Simulation summary

formula & space group & functional & remark & highest zone-center phonon [cm⁻¹] \\
\hline
SmKSe2 & R-3m & CHGNet 0.3.0 (machine-learned potential) & without LO-TO splitting & 122 \\